compound & system & theory & remark & C 1s BE shift vs. the same atom without the defect [eV] \\
\hline
SiO2 on 4H-SiC(1-100) & C atom (bonded to 4 Si at 1.84 to 1.92 Å; 3.1 Å from the defect's centre; 1.9 Å into the 4H-SiC from the interface) at a C vacancy (charge +2; 3.7 Å into the 4H-SiC from the interface) in a stack & r²SCAN ΔSCF on HSE06 geometries & atoms' shifts narrowly missed their lab check; one small model of the interface & 1.09 \\